DFT results

When Si(SiH$_{3}$)$_{2}$(OH)-H + F⁻ (aqueous Si-H cleavage, Si cluster model) (explicit solvation by 3 further H2O, 1 mol dm⁻³ etchant, by an associative mechanism) is calculated with ωB97M-V/SMD//B3LYP-D4 (remark: this method missed its lab check), the Gibbs free energy of activation ΔG‡ at 25 °C for the greatest climb from the reactants or any previously reached minimum is 83.9 kJ/mol, the lg(k/s⁻¹) per bond from Eyring theory at 25 °C and c(etchant) = 1 mol/L is -1.9 and the log k$_{2}$ (Eyring, per bond, k$_{2}$ in M⁻¹ s⁻¹, 25 °C, infinite dilution) is -1.9. When the gas-phase reaction GaEt3 → GaEt2 + Et is calculated with PBE0-D3(BJ) (remark: not checked against measurements), the bond dissociation enthalpy at 298 K is 279.8 kJ/mol and the reaction entropy change at 298 K, 1 bar is 190 J/(mol K). We ran HSE06 on r²SCAN+rVV10 geometries on polar orthorhombic Hf$_{0.5}$Zr$_{0.5}$O$_{2}$ (space group 29) with cation-site Ca at 3.12% and compensating O vacancies on 1.56% of the O sublattice (film constrained in plane to the (111) net of the polar phase, biaxially strained by +3%, own lowest-energy orientation, alloy modeled by one Zr$_{16}$Hf$_{15}$CaO$_{63}$ SQS) (remark: not checked against measurements) and found that its ΔE$_{HOMO}$ relative to the polar Pca2_1 film, aligned at the anions is 0.00 eV and its lowest unoccupied level relative to that of the polar Pca21 film, aligned at the anions is 0.00 eV. When F on O's site next to Ga on Hf's site in HfZrO4 (space group Pc) (polar orthorhombic phase, Hf and Zr in alternate (001) planes, charge 0, on the O site with 2 Hf at 2.04 to 2.13 Å and 1 Zr at 2.17 Å) is calculated with DFT (r2SCAN), the QTAIM charge of a single O atom 1.9 Å away from the defect centre is -1.33 e, the QTAIM charge of a single O atom 2.0 Å away from the defect centre is -1.31 e, the QTAIM charge of a single O atom 2.1 Å away from the defect centre is -1.32 e, the QTAIM charge of a single O atom 2.6 Å away from the defect centre is -1.32 e, the QTAIM charge of a single Zr atom 2.8 Å away from the defect centre is 2.68 e and the QTAIM charge of a single Hf atom 2.9 Å away from the defect centre is 2.68 e. We ran ωB97X-D3(BJ) on gaseous ZrCpMe3⁺ (doublet, cation of: (cyclopentadienyl)trimethylzirconium) and found that its lowest Hirshfeld spin population among the CH3 ligands is 0.00 and its max Hirshfeld ρ$_{spin}$ on one CH₃ ligand is 0.82. We ran HSE06 on r²SCAN+rVV10 geometries on wurtzite GaN alloyed with Gd at 8.33% of the cation sites ((0001) film, 0% biaxial strain, Ga$_{44}$Gd$_{4}$N$_{48}$ SQS cell, homogeneous polarization switching via the h-BN-like structure) (remark: not checked against measurements) and found that its ferroelectric switching energy barrier is 511.5 meV per formula unit. When the reaction O-H* + Ru(acac)3 → O-Ru(acac)2* + Hacac (Ru(acac)3 = tris(acetylacetonato)ruthenium) at a full inhibitor layer of (dimethylamino)trimethylsilane (bound by SiMe3(NMe2) + H* → SiC3H9* + C2H7N; 0.7 per nm²) on methylated a-SiO$_{2}$ (SiOCH model) with 2.8 Si-CH$_{3}$ and 1.4 OH per nm² (1.45 nm² of surface per supercell) is calculated with optB88-vdW//r²SCAN+rVV10 (remark: not checked against measurements; an unconfirmed saddle; one patch of a glass that a learned potential made; the slab may have a lower form), the transition-state energy referenced to the reactants at infinite separation is 0.20 eV. When cyclic C(CH$_{2}$CH$_{3}$)CH$_{2}$CH$_{2}$CHCH adsorbed on the Ru(10$\bar{1}$1) surface is calculated with rev-vdW-DF2 (remark: this method missed its lab check), the formation energy referenced to gas-phase CH$_{4}$ and H$_{2}$ is 4.16 eV. We ran rev-vdW-DF2 on interstitial fluorine just below the silicon-terminated (111) surface of CoSi$_{2}$ (2.0 × 10¹⁴ F atoms/cm², most stable position down to a depth of 2.58 Å) and found that its F height above the topmost atoms of the clean surface is -2.34 angstrom, its closest fluorine–silicon contact distance is 1.77 angstrom, its closest fluorine–cobalt contact distance is 1.94 angstrom and its Bader charge on F is -0.93 e. We ran scalar-relativistic r²SCAN on an isolated pair of neutral Be and C atoms (lowest electronic state found, head-on collision, by centre-of-mass energy) (remark: not checked against measurements) and found that its closest-approach distance at 1000 eV is 0.1582 angstrom and its closest-approach distance at 3000 eV is 0.0754 angstrom. When the reaction N-H* + Mo(NMe2)4 → N-Mo(NMe2)3* + HNMe2 (Mo(NMe2)4 = tetrakis(dimethylamido)molybdenum) at a full inhibitor layer of acetic acid (bound by AcOH + NH2* → C2H3O2* + NH3; 4.3 per nm²) on NH$_{2}$/NH-terminated amorphous Si$_{3}$N$_{4}$ (4.3 NH$_{2}$/nm², 4.3 NH/nm²) (1.16 nm² of surface per supercell) is calculated with optB88-vdW//r²SCAN+rVV10 (remark: not checked against measurements; its edge-sharing tetrahedra may be unusually reactive; one patch of a glass that a learned potential made; the slab has a lower form), the transition-state energy referenced to the reactants at infinite separation is 1.04 eV, the activation barrier relative to the adsorbed state is 1.98 eV and the change in transition-state energy due to the inhibitor (inhibited − uninhibited, most favorable site on each) is 1.31 eV. When Ta-doped ZnO (P63mc, 2.78% of Zn sites substituted, 1.2×10²¹ cm⁻³) (ordered doping, neutral 3m-symmetry centers, lattice parameters constrained to undoped r2SCAN values, excluding spin-orbit coupling) is calculated with HSE06 on r²SCAN geometries (remark: not checked against measurements; its carriers are neither clearly free nor bound), the conduction electron group velocity as a fraction of the undoped band's at the filling level for one electron per dopant atom, corrected for folding by the dopant superlattice is 0.84, the fraction of spectral weight remaining in the unfolded conduction band at the one-electron-per-dopant filling level is 67 %, the Ta-derived fraction of the conduction band (CB) at the nominal Fermi level for one electron per impurity is 2.3 % and the host CB weight on the substitution site before doping (at E$_{F}$ for one electron per dopant) is 1.3 %.